According to HSE06 hybrid DFT, scandium monotelluride (ScTe) (Fm-3m) has a computed E_gap of 0.00 eV. Measurements on CdS (hexagonal (greenockite)) find a band gap of 2.42 eV (direct). At the GW (G0W0@PBEsol) level, cadmium(II) sulfide (CdS) (P6_3mc) shows a computed maximum gap around the Fermi energy of 1.532 eV and a computed energy gap between occupied and unoccupied states of 1.532 eV.